r2SCAN+U predicts that Sr₃CaMn₃TiO₁₂ (space group Pma2) has a hole mass (along c) of 1.0 m_e, a hole mass (along a) of 2.4 m_e and a hole mass (along b) of 3.3 m_e.
r2SCAN+rVV10 predicts that KNaAsSe₃ (space group Cmcm) has a band centre from the Fermi level (filled shells, Se 4p) of -2.10 eV.
r2SCAN gives Mg₂(BO₃)F (space group R3̄c) a nearest neighbours (B–O) of 1.38 Å and a nearest neighbours (Mg–F) of 1.87 Å.
r2SCAN predicts that BaAu11In (space group C2/m) has a field gradient Vzz (Ba) of -0.81 ×10²¹ V/m², a field gradient's asymmetry (Ba) of 0.65, a quadrupole coupling size (Ba) of 4.62 MHz, a highest NQR line (Ba) of 2.47 MHz, a field gradient Vzz (In) of -9.39 ×10²¹ V/m² and a field gradient's asymmetry (In) of 0.33.
r2SCAN gives IrZnIn₄ (space group I4/mcm) a permittivity at 633 nm (ε1) of 3.1 and a permittivity at 633 nm (ε2) of 18.
r2SCAN gives Pt₆AuGa (space group P4/mmm) an electrons per atom (filled shells, Pt 5d) of 9.0, a band centre from the Fermi level (filled shells, Pt 5d) of -3.29 eV, an electrons per atom (filled shells, Au 5d) of 9.6, a band centre from the Fermi level (filled shells, Au 5d) of -4.46 eV, an electrons per atom (filled shells, Ga 4s) of 1.2 and a band centre from the Fermi level (filled shells, Ga 4s) of -7.78 eV.
HSE06 gives AgMnAuO₄ (space group Imma) a sizes of the largest moments within atomic spheres (Mn) of 2.60 μB.
r2SCAN gives Ba₃CaPb₂O₆ (space group P3̄m1) a field gradient Vzz (Ca) of -1.07 ×10²¹ V/m², a field gradient's asymmetry (Ca) of 0.00, a quadrupole coupling size (Ca) of 1.05 MHz, a highest NQR line (Ca) of 0.225 MHz, a field gradient Vzz (Pb) of -46.5 ×10²¹ V/m² and a field gradient's asymmetry (Pb) of 0.00.
r2SCAN predicts that AgSb(SO₄)₂ (space group R3̄) has an electron mass (in the ab plane) of 0.64 m_e and an electron mass (along c) of 0.80 m_e.
HSE06 gives CuSnSbSe₃ (space group P2₁/m) a calculated least direct gap of 0.84 eV, a calculated band gap with spin-orbit coupling of 0.67 eV and a calculated least direct gap with spin-orbit coupling of 0.77 eV.
HSE06 gives Ca₂HoTaO₆ (space group P2₁/c) (remark: 4f levels left out) a calculated band gap of 5.70 eV.
r2SCAN+rVV10 gives Rb2LiGdBr6 (space group Fm-3m) an effective density of valence states at 300 K of 3.8e+20 per cm³, a distance to the next valence band of its spin of 0.00 eV and a distance to the valence top of the other spin of 0.00 eV.
r2SCAN gives MgZr₅Rh₆ (space group Immm) a states at the Fermi level of 0.69 per eV per atom.
r2SCAN gives Ca3AgSn2 (space group Pnma) a mean Bader basin volume (Ca) of 16.3 Å³, a mean Bader basin volume (Ag) of 28.0 Å³ and a mean Bader basin volume (Sn) of 47.1 Å³.
r2SCAN gives Zr₅VRu₄ (space group P4/mmm) a volume of 17.7 Å³ per atom.
r2SCAN+rVV10 predicts that FrBi₂Cl₇ (space group Cmmm) has a formation energy of -1.45 eV per atom.
r2SCAN gives Ba₂Mg₃Zn₂ (space group C2/m) a bulk modulus of 26 GPa.
r2SCAN gives CaAu₂ (space group Imma) a resistivity times mean free path along worst axis of 22.8 ×10⁻¹⁶ Ω m².
r2SCAN predicts that Cr₄GeSiC₂ (space group P6̄m2) has an interband ε2 (0.5 eV) of 40, an interband ε2 (0.75 eV) of 43, an interband ε2 (1 eV) of 42, an interband ε2 (1.25 eV) of 32, an interband ε2 (1.5 eV) of 24 and an interband ε2 (2 eV) of 20.
r2SCAN+rVV10 gives Sr₂LaGaSe₅ (space group Cmc2₁) a formation energy of -1.89 eV per atom.
r2SCAN gives Mg₁₂Ag₂Ga₅ (space group C2/m) a field gradient Vzz (Ag) of -1.70 ×10²¹ V/m² and a field gradient's asymmetry (Ag) of 0.06.
r2SCAN predicts that Ca₂Rh₂Tl₃ (space group C2/m) has a volume of 23.0 Å³ per atom.
r2SCAN gives CaPt₄P₂ (space group P4₂/mnm) an electrons per atom (filled shells, Pt 5d) of 8.9, a band centre from the Fermi level (filled shells, Pt 5d) of -3.88 eV, an electrons per atom (filled shells, P 3p) of 3.7 and a band centre from the Fermi level (filled shells, P 3p) of -5.55 eV.
r2SCAN predicts that Mg₄NiIrIn₂ (space group P6̄m2) has a nearest neighbours (Ir–In) of 2.64 Å, a nearest neighbours (Ni–In) of 2.64 Å, a nearest neighbours (Mg–Ir) of 2.73 Å and a nearest neighbours (Mg–Ni) of 2.75 Å.